Simulation summary

With scalar-relativistic r²SCAN, we obtain for an isolated pair of neutral Lu and Pb atoms (lowest electronic state found) an energy of the next electron configuration found above the lowest (1.1 Å apart) of 0.29 eV, an energy of the next electron configuration found above the lowest (1.2 Å apart) of 0.12 eV, an energy of the next electron configuration found above the lowest (1.3 Å apart) of 0.13 eV, an energy of the next electron configuration found above the lowest (1.4 Å apart) of 0.45 eV, an energy of the next electron configuration found above the lowest (1.5 Å apart) of 0.66 eV and an energy of the next electron configuration found above the lowest (1.6 Å apart) of 0.65 eV.
With rev-vdW-DF2, we obtain for diffusion of the interstitial H along the coincidence interface of Si-terminated CoSi2(111) with two sheets of graphene (3 surface cells on 7 of graphene, rotated 10.9°, with graphene strained by 0.1% and 0.1%) (remark: the same calculation in r2SCAN missed its lab check; an idealized interface) a segregation energy from the same defect in bulk CoSi2 (negative if bound) of -1.28 eV.